Computed values

intermediate in the gas-phase formation of SiHF3 and Al(CH3)2F from SiF4 and AlH(CH3)2 via ligand exchange, singlet, with both the old and the new bonds
functional: ωB97X-D3(BJ)
S − ΣS(free reactants) at 298 K, 1 bar: -155.9 J/(mol K)
r_Si–Al (extra reactant–reactant bond): 2.72 Å
bond order (Mayer) of the additional Si···Al bonding interaction between the reactants: 0.17
net Hirshfeld charge on the first reactant moiety: -0.14 e

product complex of the gas-phase reaction Si(CH3)2(N(CH3)2)2 + Si(OH)(NH2)3 → Si(CH3)2(N(CH3)2)(OSi(NH2)3) + HN(CH3)2, singlet; second reactant: a molecular model of a silanol on nitride; surface modeled: silicon nitride
functional: ωB97X-D3(BJ)
S − ΣS(free reactants) at 298 K, 1 bar: -178.7 J/(mol K)
net Hirshfeld charge on the first reactant moiety: 0.11 e